Simulation summary

Q: What does DFT-r2SCAN give for N on O's site in amorphous InGaZnO4 of low density (5.24 g/cm³) (charge +1, as N bonded to an O, with O bonded to Ga at 1.92 Å, In at 2.49 Å, and N bonded to Ga at 1.95 Å, In at 2.11 Å, In at 2.16 Å) (remark: a learned potential made the glass)?
A: The oxygen–nitrogen bond length is 1.564 Å, the harmonic frequency of the defect's highest localized mode with the host clamped is 735 cm-1, the Bader partial charge on that oxygen is -0.93 e and the Bader partial charge on that nitrogen is -0.93 e.